formula; symmetry; functional; transverse speed of sound in a polycrystal [km/s]; elastic Debye temperature [K]
InGeSn4Te6; C2/m, no. 12; PBEsol; 1.965; 210.1
SnCaLi2Te2Se2; Fmm2, no. 42; PBEsol; 1.512; 171.6
Hg2ZnPbS4; I-42m, no. 121; PBEsol; 1.102; 126.8
InHg2AgTe3Se; Cm, no. 8; PET-MAD-S 1.6 (machine-learned potential); 1.292; 134.9
In2AlPd9; Immm, no. 71; PET-MAD-S 1.6 (machine-learned potential); 2.117; 283.9
Na3KN4Cl2; Cm, no. 8; PET-MAD-S 1.6 (machine-learned potential); 2.653; 331.7
SnHgCu2SeSTe2; P1, no. 1; PET-OMAD-S (machine-learned potential); 1.734; 196.3
CuCoWTi; Pmmm, no. 47; HSE06; 2.577; 365.3
AgCuBa2Ge6; Amm2, no. 38; PET-MAD-S 1.6 (machine-learned potential); 2.047; 242.6
PbB2ZrS5O; P1; PBEsol; 2.115; 260.3
PtCaSr2Ba; P4/mmm, no. 123; PBEsol; 1.728; 166.3